Calculated properties

## outward diffusion of F at the N-terminated ε-TaN(10-11) surface, 1.2 F atoms/nm², from its most stable site 2.15 to 4.3 Å deep to that up to 2.15 Å deep
RPBE on rescaled rev-vdW-DF2 geometries results
remark: not checked against measurements; the saddle leads to a state with a displaced host atom
overall barrier (without zero-point energy): 2.16 eV

## surface reaction SiH3N(CH3)2(a) → N(CH3)2(a) + SiH3(a) on Si-terminated TaSi2(10-12) with F preadsorbed at 15.7 atoms nm⁻², 1.53 nm² of surface per periodic cell
harmonic transition-state theory on optB88-vdW//rev-vdW-DF2 results
remark: the same calculation in rev-vdW-DF2 missed its lab check on clean surfaces' barriers; the surface itself rearranges; the layer rearranges into a lower form than its reference; it may split as it lands; the layer has a lower arrangement that the search missed; the barrier may be too high, as the path starts above the reactants' lowest state; counts from the reactant's rearranged layer; the top may be too high, as its layer is in a higher form than the reactant's; the search may have missed a lower arrangement of the layer; may include a further rebuilding of the surface; only an estimate, as no saddle converged; may be too fast, as any rise to the separated fragments isn't counted
log10 of the forward rate constant in s⁻¹ (200 °C): -10.4
log10 of the forward rate constant in s⁻¹ (300 °C): -6.6
log10 of the forward rate constant in s⁻¹ (400 °C): -3.9